DFT results

r2SCAN+rVV10 run on MgPdTe [F4̄3m] finished: B_0 = 87 GPa
r²SCAN run on Rh₂Se₅Si [P2/m] finished: formation energy per atom = -0.57 eV per atom
r²SCAN run on YMn2Co [Cmcm] finished: maximum on-site magnetic moment = 3.56 μB, saturation magnetic polarisation J_s = 0.00 T, magnitude of the spin polarization at the Fermi level = 0.00 %, E(lowest non-FM order) − E(FM) = -106 meV per magnetic atom
r²SCAN run on Mn3Ir [I4/mmm] finished: formation energy per atom = -0.35 eV per atom
r²SCAN run on FeSc₄Si [I422] finished: maximum on-site magnetic moment = 2.27 μB, saturation magnetic polarisation J_s = 0.03 T, magnitude of the spin polarization at the Fermi level = 38 %, E(lowest non-FM order) − E(FM) = 34 meV per magnetic atom
r2SCAN+rVV10 run on Au₂O₃Sn₂ [P1] finished: mean atomic volume = 14.6 Å³/atom
r2SCAN+rVV10 run on F₇RuZn [Cmmm] finished: formation energy per atom = -1.88 eV per atom
r2SCAN+rVV10 run on Ga₃InSe₆ [P3₂] finished: mass per unit volume = 5.15 g cm⁻³, ΔE vs. competing phases = 11 meV/atom, cohesive energy (E_coh) = 3.48 eV per atom
PBEsol+DMFT at 600 K with a fixed double counting, paramagnetic run on CoCr₃Ga₂ [P4/mmm], double counting: fixed, bands: pbesol, kelvin: 600 finished: paramagnetic DMFT band gap = 0.0 eV, DMFT mass renormalization = 2.18, linear specific-heat coefficient γ (DMFT, per f.u.) = 34.4 mJ/(mol K²), largest persistent on-site moment along one axis in the paramagnetic DMFT solution = 1.24 μB, highest DMFT-calculated instantaneous local moment along the quantization axis = 2.41 μB
SCAN run on BiNbO₄ [R3] finished: net magnetization = 0.00 Bohr magnetons per atom
r²SCAN run on Ca3TiOS4 [Pca21] finished: net magnetization = 0.00 Bohr magnetons per atom
r2SCAN+rVV10 run on GaSnSbSe5 [P21/m] finished: mass per unit volume = 5.50 g cm⁻³, ΔE vs. competing phases = 14 meV/atom, cohesive energy (E_coh) = 3.31 eV per atom
r²SCAN run on FeNi₄ [I4/m] finished: elastic shear modulus = 94 GPa, Young modulus = 246 GPa
r²SCAN run on Zn2Ti3O8 [Cmce], (120) surface (remark: perhaps lowered by a distortion) finished: surface energy γ = 0.83 J m⁻²
r2SCAN+U run on Ca₃CoO₆Zn [Cmcm] finished: mass per unit volume = 4.24 g cm⁻³, ΔE vs. competing phases = 99 meV/atom
r²SCAN run on Al₂F₁₅Sb₃ [R3] finished: formation energy per atom = -2.97 eV per atom
r²SCAN run on MoNSc₂ [P4mm] finished: formation energy per atom = -1.07 eV per atom
r²SCAN run on GaNbWO6 [P-1] finished: formation energy per atom = -2.38 eV per atom
r²SCAN run on H₄LaY [I4₁/amd] finished: B_0 = 73 GPa
HSE run on As₄Ba₂Si [I4̄2d] finished: theoretical minimum direct energy gap = 1.28 eV
r2SCAN+U run on Mn₃O₄V [Cmmm] finished: theoretical minimum direct energy gap = 1.49 eV
r2SCAN+U run on SrMn3O4 [C2/m] finished: maximum on-site magnetic moment = 4.24 μB, saturation magnetic polarisation J_s = 0.00 T, E(lowest non-FM order) − E(FM) = -70 meV per magnetic atom
r²SCAN run on Li4Si3(BF4)4F12 [I-43m] finished: elastic shear modulus = 6 GPa, Young modulus = 16 GPa
r²SCAN run on CoHf₂P₄Sr [P2₁/m] finished: formation energy per atom = -1.06 eV per atom